First-principles data

r²SCAN run on rutile RuO2, (001)-oriented surface, film 15.5 angstroms in thickness finished: calculated energy gap = 0.00 eV [lab value: bulk RuO2 (rutile, P42/mnm): band gap 0 eV (metallic, no gap)]
PBEsol run on ThCr2Si2-type BaRh2As2 (I4/mmm) finished: density of states N(E) averaged over approximately EF ± 0.2 eV = 0.664 states/eV per atom